Simulation summary

Formula	Symmetry	Case	Functional	Result
tetragonal Pt<sub>2</sub>CuAl	P4/mmm, tetragonal	silver at the copper position (AgCu), 1 of 8 replaced	r2SCAN	unit cell dimension a 3.980 Å; unit-cell edge length c 3.519 Å; average distance from the dopant site to its 12 nearest neighbors 2.758 Å; lattice volume change on a per-atom basis 1.340 %
tetragonal Sc<sub>4</sub>FeZn<sub>3</sub>	P4/mmm, tetragonal	(110) face, film thickness 4.5 Å	r2SCAN	electron work function 3.38 eV